Calculated properties

SevenNet-0 (machine-learned potential) run on cubic TiCo4Ga (F-43m, No. 216) finished: E_form = -0.24 eV/atom
DFT-LDA run on Heusler Rh2CuSn finished: E_form = -0.33 eV/atom
DFT (PBEsol) run on trigonal Hf2MoSiC4 (P3m1, No. 156) finished: near-Fermi-level density of states (DOS, window half-width ≈ 0.2 eV) = 0.280 states/eV per atom, elastic constant C11 = 272.6 GPa, elastic constant C12 = 128.0 GPa, elastic constant C13 = 130.6 GPa, elastic constant C33 = 352.5 GPa, elastic constant C44 = -6.31 GPa
rVV10 run on ε-indium monoselenide, shear strain of +2.25% between the [1-100] and [0001] directions finished: E_strain = 0.462 meV atom⁻¹, τ = 0.215 GPa